formula, symmetry, system, functional, result
Al8BiAs7, #216, (100) facet, r²SCAN, surface energy 1.03 J/m2
NaNbS2, #194, carriers: electrons, "a model fitted to full electron-phonon transport (PBEsol, on bands fitted to HSE06's)", "best power factor with electrons, as a mean over directions, by a model fitted to full matrix elements 33 μW/(cm K²)"
Sc2Mg2Zn, #139, -, r2SCAN+rVV10, density 3.21 g/cm³; energy above competing phases 11 meV/atom; cohesive energy 2.92 eV/atom; states at Fermi level 0.69 per eV per atom
CdCN2, R-3m, -, phonons at Γ and the response to a field (r2SCAN), "static permittivity, as AMSET was given it 11.1; polar phonon's effective energy 42 meV"